Simulation summary

When NiCu₂Al intermetallic (space group P4/mmm) is calculated with HSE06, the C33 is 200.8 GPa, the C44 is 82.05 GPa and the Poisson's ratio from the Hill-averaged bulk and shear moduli is 0.331.
We ran PBEsol on Zr₃Pt₂AuAl₃ intermetallic (space group P-62m) and found that its C33 is 205.8 GPa, its C44 is 86.48 GPa, its Poisson's ratio from the Hill-averaged bulk and shear moduli is 0.325, its longitudinal sound velocity v_l (polycrystalline) is 4.967 km/s, its polycrystalline transverse sound velocity is 2.532 km/s and its θ_D from elastic constants is 323.9 K.